Simulation summary

Within RPBE at r2SCAN's lattice, a defect pair of B replacing Ge and a vacancy on the Si sublattice in zincblende SiGe (an ordered alloy, charge 0, C3v symmetry) (remark: may depend on the cell's size and k-points) is found to have an average distance between the defect B atom and 3 neighboring Si atoms of 2.021 Å.